Simulation summary

Crystal	Symmetry	Case	Theory	Remark	Result
Cr(N2H5)2(SO4)2 (chromium(II) hydrazinium sulfate)	P-1	-	r²SCAN+rVV10	-	rms displacement at 298 K (O, a) 0.127 Å; rms displacement at 298 K (O, b) 0.126 Å; rms displacement at 298 K (O, c) 0.137 Å
Mg2Ru5B4	Pbam	-	DFT (PBEsol)	-	phonon energy below which half of the resistivity at 77 K lies 18 meV
V2MoO8	C2/m	electrons	r²SCAN + SOC	The undoped crystal's own electrons and holes change the coefficient by 10 μV/K or more up to 10¹⁹ per cm³ at 300 K, up to 10¹⁹ at 600 K and up to 10²⁰ at 900 K, and the second set's often at heavier doping and lower temperature too. Those values hang on the gap, and on giving electrons and holes the same relaxation time. r2SCAN usually makes a gap too narrow. HSE06 gives these bands a gap of 0.82 eV	Seebeck coefficient at 600 K (doping 1e+18 per cm³) -106 μV/K; Seebeck coefficient at 600 K (doping 1e+19 per cm³) -109 μV/K; Seebeck coefficient at 600 K (doping 1e+20 per cm³) -82 μV/K
PtAuAl4	P4/mmm	-	PBEsol + SOC	-	phonon energy below which half of the resistivity at 77 K lies 10 meV